Calculated properties

N vacancy with added O near the SiO₂/Si₃N₄ interface, 0.7 Å into the a-Si₃N₄ from interface 1 / TASK (remark: one site in one model; the same calculation in HSE06 missed its lab check) / thermodynamic transition level ε(+1/-1) relative to the valence band maximum of amorphous Si₃N₄: 2.86 eV